Calculated properties

Ti2InN (R-3m), (11-20) surface plane, 4.6 Å film / r2SCAN+SOC / γ_surf: 1.80 J/m²
ThSi2-type YSi2 (I4_1/amd) / r2SCAN+D3(BJ)-ATM / density of states within about 0.4 eV of the Fermi energy: 0.421 states/eV per atom
Ca2Pd3Sb2 (C2/m) / AM05 / density of states within about 0.4 eV of the Fermi energy: 0.409 states/eV per atom
In7GaTe8 (C2), cadmium on the indium site (site 5 of 5), 1 in 14 / DFT-r2SCAN / length of lattice vector a: 11.08 Å / b-axis lattice constant: 8.536 Å / length of lattice vector c: 11.11 Å / average nearest-neighbor distance at the 4-coordinate dopant site: 2.864 Å / relative change in volume per atom: -1.402 %